DFT results

When HfCu3Se4 (P-43m) is calculated with r2SCAN (remark: metallic, and in good metals electrons carry most of the heat), the bulk over shear modulus is 1.93, the longitudinal sound speed is 3.00 km/s, the transverse sound speed is 1.66 km/s, the mean sound speed is 1.85 km/s, the Debye temperature is 194 K and the minimum lattice thermal conductivity is 0.43 W/(m K). We ran r2SCAN+rVV10 on Ta2AuF12 (P-1) and found that its bulk over shear modulus is 2.36, its longitudinal sound speed is 2.17 km/s, its transverse sound speed is 1.13 km/s, its mean sound speed is 1.26 km/s, its Debye temperature is 155 K and its minimum lattice thermal conductivity is 0.42 W/(m K). We ran r2SCAN+rVV10 on Y3Te2Se2 (C2/m) (remark: metallic, and in good metals electrons carry most of the heat) and found that its bulk over shear modulus is 1.63, its longitudinal sound speed is 4.08 km/s, its transverse sound speed is 2.37 km/s, its mean sound speed is 2.63 km/s, its Debye temperature is 254 K and its minimum lattice thermal conductivity is 0.52 W/(m K). We ran r2SCAN on Sc6PtZn5 (Cmmm) (remark: metallic, and in good metals electrons carry most of the heat) and found that its bulk over shear modulus is 1.79, its longitudinal sound speed is 5.15 km/s, its transverse sound speed is 2.91 km/s, its mean sound speed is 3.24 km/s, its Debye temperature is 366 K and its minimum lattice thermal conductivity is 0.88 W/(m K). When Fe5NbP6O24 (P1) is calculated with r2SCAN+U, the bulk over shear modulus is 2.76, the longitudinal sound speed is 7.57 km/s, the transverse sound speed is 3.74 km/s, the mean sound speed is 4.20 km/s, the Debye temperature is 541 K and the minimum lattice thermal conductivity is 1.6 W/(m K). When CuYBN (P4/nmm) is calculated with r2SCAN (remark: metallic, and in good metals electrons carry most of the heat), the bulk over shear modulus is 1.65, the longitudinal sound speed is 7.02 km/s, the transverse sound speed is 4.06 km/s, the mean sound speed is 4.51 km/s, the Debye temperature is 590 K and the minimum lattice thermal conductivity is 1.6 W/(m K). We ran r2SCAN on Mn4Fe3Ga2 (P-1) (remark: metallic, and in good metals electrons carry most of the heat) and found that its bulk over shear modulus is 2.36, its longitudinal sound speed is 4.73 km/s, its transverse sound speed is 2.46 km/s, its mean sound speed is 2.75 km/s, its Debye temperature is 345 K and its minimum lattice thermal conductivity is 0.95 W/(m K). When InZn3Ba2Ge4 (P-4m2) is calculated with r2SCAN (remark: metallic, and in good metals electrons carry most of the heat), the bulk over shear modulus is 1.66, the longitudinal sound speed is 4.04 km/s, the transverse sound speed is 2.33 km/s, the mean sound speed is 2.59 km/s, the Debye temperature is 272 K and the minimum lattice thermal conductivity is 0.60 W/(m K). When YAsO3 (R3m) is calculated with r2SCAN, the bulk over shear modulus is 3.42, the longitudinal sound speed is 5.05 km/s, the transverse sound speed is 2.32 km/s, the mean sound speed is 2.61 km/s, the Debye temperature is 300 K and the minimum lattice thermal conductivity is 0.80 W/(m K). When Mg2CaP2 (P-3m1) is calculated with r2SCAN, the bulk over shear modulus is 1.34, the longitudinal sound speed is 7.27 km/s, the transverse sound speed is 4.45 km/s, the mean sound speed is 4.91 km/s, the Debye temperature is 525 K and the minimum lattice thermal conductivity is 1.2 W/(m K). We ran r2SCAN on MgNi7P2 (I4/mmm) (remark: metallic, and in good metals electrons carry most of the heat) and found that its bulk over shear modulus is 2.24, its longitudinal sound speed is 6.35 km/s, its transverse sound speed is 3.36 km/s, its mean sound speed is 3.75 km/s, its Debye temperature is 493 K and its minimum lattice thermal conductivity is 1.4 W/(m K). When PtNiBa2O6 (Fm-3m) is calculated with r2SCAN+U (remark: metallic, and in good metals electrons carry most of the heat), the bulk over shear modulus is 1.96, the longitudinal sound speed is 5.44 km/s, the transverse sound speed is 3.00 km/s, the mean sound speed is 3.34 km/s, the Debye temperature is 422 K and the minimum lattice thermal conductivity is 1.1 W/(m K). We ran r2SCAN on cadmium metagermanate (CdGeO3) (C2/c) and found that its bulk over shear modulus is 2.67, its longitudinal sound speed is 5.22 km/s, its transverse sound speed is 2.61 km/s, its mean sound speed is 2.93 km/s, its Debye temperature is 370 K and its minimum lattice thermal conductivity is 1.0 W/(m K). When CdGeO3 (garnet) is measured, the longitudinal speed of sound is 5.77 km/s (polycrystal, sample density 6.50 g/cm3). When CdGeO3 (phase not stated) is measured, the transverse speed of sound is 2.44 km/s (polycrystal, complex structure, not garnet, bulk density 5.71 g/cm3). We ran r2SCAN on Pd4YCaGe2 (P-6m2) (remark: metallic, and in good metals electrons carry most of the heat) and found that its bulk over shear modulus is 2.34, its longitudinal sound speed is 4.34 km/s, its transverse sound speed is 2.26 km/s, its mean sound speed is 2.53 km/s, its Debye temperature is 284 K and its minimum lattice thermal conductivity is 0.70 W/(m K). We ran r2SCAN+rVV10 on ammineite (CuN2H6Cl2) and found that its bulk over shear modulus is 2.05, its longitudinal sound speed is 4.14 km/s, its transverse sound speed is 2.25 km/s, its mean sound speed is 2.51 km/s, its Debye temperature is 341 K and its minimum lattice thermal conductivity is 1.0 W/(m K). When Ca4AgZn3 (Pmm2) is calculated with r2SCAN (remark: metallic, and in good metals electrons carry most of the heat), the bulk over shear modulus is 2.39, the longitudinal sound speed is 3.91 km/s, the transverse sound speed is 2.02 km/s, the mean sound speed is 2.26 km/s, the Debye temperature is 226 K and the minimum lattice thermal conductivity is 0.50 W/(m K). When Bi12Ni4La (Im-3) is calculated with r2SCAN+rVV10 (remark: metallic, and in good metals electrons carry most of the heat), the bulk over shear modulus is 3.35, the longitudinal sound speed is 3.06 km/s, the transverse sound speed is 1.41 km/s, the mean sound speed is 1.59 km/s, the Debye temperature is 160 K and the minimum lattice thermal conductivity is 0.37 W/(m K). When β-sodium disulfide (P6_3/mmc) is calculated with r2SCAN, the bulk over shear modulus is 1.67, the longitudinal sound speed is 4.92 km/s, the transverse sound speed is 2.84 km/s, the mean sound speed is 3.15 km/s, the Debye temperature is 335 K and the minimum lattice thermal conductivity is 0.75 W/(m K). When CaY2Cu3 (P4/mmm) is calculated with r2SCAN (remark: metallic, and in good metals electrons carry most of the heat), the bulk over shear modulus is 1.92, the longitudinal sound speed is 4.36 km/s, the transverse sound speed is 2.42 km/s, the mean sound speed is 2.69 km/s, the Debye temperature is 289 K and the minimum lattice thermal conductivity is 0.67 W/(m K). When Au2PdRhBa6 (R3) is calculated with r2SCAN (remark: metallic, and in good metals electrons carry most of the heat), the bulk over shear modulus is 2.60, the longitudinal sound speed is 2.45 km/s, the transverse sound speed is 1.24 km/s, the mean sound speed is 1.38 km/s, the Debye temperature is 120 K and the minimum lattice thermal conductivity is 0.23 W/(m K). When WLa3N5 (I4/mcm) is calculated with r2SCAN, the bulk over shear modulus is 1.92, the longitudinal sound speed is 5.27 km/s, the transverse sound speed is 2.92 km/s, the mean sound speed is 3.25 km/s, the Debye temperature is 386 K and the minimum lattice thermal conductivity is 0.98 W/(m K). When SnPt6Ta (P4/mmm) is calculated with r2SCAN (remark: metallic, and in good metals electrons carry most of the heat), the bulk over shear modulus is 3.39, the longitudinal sound speed is 4.16 km/s, the transverse sound speed is 1.91 km/s, the mean sound speed is 2.16 km/s, the Debye temperature is 255 K and the minimum lattice thermal conductivity is 0.70 W/(m K). When FeMoNbTa (F-43m) is calculated with r2SCAN (remark: metallic, and in good metals electrons carry most of the heat), the bulk over shear modulus is 2.16, the longitudinal sound speed is 5.37 km/s, the transverse sound speed is 2.87 km/s, the mean sound speed is 3.21 km/s, the Debye temperature is 383 K and the minimum lattice thermal conductivity is 0.99 W/(m K). We ran r2SCAN on Sn2Pd3Ni3 (Pmmm) (remark: metallic, and in good metals electrons carry most of the heat) and found that its bulk over shear modulus is 2.54, its longitudinal sound speed is 5.00 km/s, its transverse sound speed is 2.54 km/s, its mean sound speed is 2.85 km/s, its Debye temperature is 349 K and its minimum lattice thermal conductivity is 0.95 W/(m K). When Mn3Ir (Cmcm) is calculated with r2SCAN (remark: metallic, and in good metals electrons carry most of the heat), the bulk over shear modulus is 1.81, the longitudinal sound speed is 4.77 km/s, the transverse sound speed is 2.69 km/s, the mean sound speed is 2.99 km/s, the Debye temperature is 369 K and the minimum lattice thermal conductivity is 0.97 W/(m K). When Sr2Cu4Ge3Si (P-4m2) is calculated with r2SCAN (remark: metallic, and in good metals electrons carry most of the heat), the bulk over shear modulus is 1.95, the longitudinal sound speed is 4.72 km/s, the transverse sound speed is 2.60 km/s, the mean sound speed is 2.90 km/s, the Debye temperature is 329 K and the minimum lattice thermal conductivity is 0.80 W/(m K). When Sc12In3Sn (P4/mmm) is calculated with r2SCAN (remark: metallic, and in good metals electrons carry most of the heat), the bulk over shear modulus is 1.61, the longitudinal sound speed is 5.20 km/s, the transverse sound speed is 3.03 km/s, the mean sound speed is 3.36 km/s, the Debye temperature is 351 K and the minimum lattice thermal conductivity is 0.77 W/(m K). When InZn4Ag3Ba2 (P-4m2) is calculated with r2SCAN (remark: metallic, and in good metals electrons carry most of the heat), the bulk over shear modulus is 4.67, the longitudinal sound speed is 3.05 km/s, the transverse sound speed is 1.24 km/s, the mean sound speed is 1.41 km/s, the Debye temperature is 146 K and the minimum lattice thermal conductivity is 0.37 W/(m K). We ran r2SCAN on SnTiO4 (I4_1md) and found that its bulk over shear modulus is 2.12, its longitudinal sound speed is 7.94 km/s, its transverse sound speed is 4.27 km/s, its mean sound speed is 4.77 km/s, its Debye temperature is 633 K and its minimum lattice thermal conductivity is 1.8 W/(m K). We ran r2SCAN on Pt2NiV (Pmmn) (remark: metallic, and in good metals electrons carry most of the heat) and found that its bulk over shear modulus is 2.74, its longitudinal sound speed is 5.02 km/s, its transverse sound speed is 2.49 km/s, its mean sound speed is 2.79 km/s, its Debye temperature is 350 K and its minimum lattice thermal conductivity is 0.99 W/(m K). When YP2 (P21/c) is calculated with r2SCAN (remark: metallic, and in good metals electrons carry most of the heat), the bulk over shear modulus is 1.44, the longitudinal sound speed is 6.32 km/s, the transverse sound speed is 3.80 km/s, the mean sound speed is 4.20 km/s, the Debye temperature is 462 K and the minimum lattice thermal conductivity is 1.1 W/(m K). We ran r2SCAN+rVV10 on copper(II) chromate (CuCrO4) (Imma) and found that its bulk over shear modulus is 2.24, its longitudinal sound speed is 5.05 km/s, its transverse sound speed is 2.67 km/s, its mean sound speed is 2.98 km/s, its Debye temperature is 393 K and its minimum lattice thermal conductivity is 1.1 W/(m K).